DFT-PBEsol predicts that a neutral interstitial hydrogen atom (H_i) in Hf3ZrC4 (space group No. 123) (pure-element reservoirs, 32-atom supercell) has an E_form of 0.67 eV.

PET-OMat-S (machine-learned potential) gives a neutral niobium-site vacancy (VNb) in Nb2FePtSn2 (space group No. 122) (pure-element reservoirs, 24-atom supercell) an E_form of 2.29 eV.

hybrid DFT (HSE06) gives a neutral hafnium-site vacancy (VHf) in HfTa5C6 (space group No. 164) (pure-element reservoirs, 48-atom supercell) (remark: doubtful: it includes the strain energy of another functional's geometry) an E_form of 6.38 eV.

PET-MAD-S 1.6 (machine-learned potential) gives a neutral sulfur-site vacancy (VS) (next to 1 Cd and 3 Zn) in CdZn3S3Se (space group No. 38) (pure-element reservoirs, 32-atom supercell) an E_form of 3.03 eV.

MACE-MPA-0 (machine-learned potential) gives a neutral selenium-site vacancy (VSe) (site 2 of 6) in a sheet of SnPt3S2Se6 (pure-element reservoirs, 36-atom supercell) an E_form of 1.81 eV.

DFT-PBEsol predicts that a neutral Sr vacancy in SrCr2As2 (space group I4/mmm) (25-atom cell, from the pure elements) (remark: not the ground state) has an E_form of 2.81 eV.

DFT (LDA) predicts that a neutral Sn interstitial in Zr3Nb2Sn3 (space group P63/mcm) (32-atom cell, from the pure elements) (remark: doubtful: it includes the strain energy of another functional's geometry) has an E_form of -1.02 eV.

PET-OMat-S (machine-learned potential) predicts that a neutral sulfur-site vacancy (VS) (site 6 of 6) in HfSnS3Te (space group No. 8) (pure-element reservoirs, 24-atom supercell) (remark: doubtful: it includes the strain energy of another functional's geometry) has an E_form of 3.73 eV.

hybrid DFT (HSE06) predicts that neutral interstitial selenium (Se_i) in Zn5S2SeTe2 (space group No. 8) (pure-element reservoirs, 30-atom supercell) has an E_form of 1.94 eV.

TM gives a neutral interstitial carbon atom (C_i) in Y3Co2Al9 (space group No. 71) (pure-element reservoirs, 28-atom supercell) (remark: doubtful: it includes the strain energy of another functional's geometry) an E_form of 0.27 eV.

DFT-PBEsol gives a neutral zinc-site vacancy (VZn) (site 3 of 3) in ScZn3GaO6 (space group No. 160) (pure-element reservoirs, 33-atom supercell) an E_form of 5.71 eV.

revTPSS predicts that a neutral rhodium-site vacancy (VRh) in CaRh3O4 (space group No. 223) (pure-element reservoirs, 32-atom supercell) (remark: doubtful: it includes the strain energy of another functional's geometry) has an E_form of 1.12 eV.

r²SCAN+D4+SOC gives a neutral phosphorus-on-gallium antisite (PGa) (next to 4 As) in InGa4P2As3 (space group No. 119) (pure-element reservoirs, 50-atom supercell) (remark: doubtful: it includes the strain energy of another functional's geometry) an E_form of 2.84 eV.

DFT (LDA) predicts that a neutral silicon-site vacancy (VSi) in Zr4GaSi (space group No. 97) (pure-element reservoirs, 24-atom supercell) (remark: doubtful: it includes the strain energy of another functional's geometry) has an E_form of 3.85 eV.

r²SCAN+D3(BJ) gives a neutral Te vacancy (site 1 of 4) in VTe2 (space group P-6m2) (36-atom cell, Te-rich) (remark: doubtful: it includes the strain energy of another functional's geometry) an E_form of 0.51 eV.

MACE-MPA-0 (machine-learned potential) gives a neutral Fe vacancy (next to 6 Co and 6 Ni) in Fe3Co4Ni5 (space group P-4m2) (48-atom cell, from the pure elements) an E_form of 1.93 eV.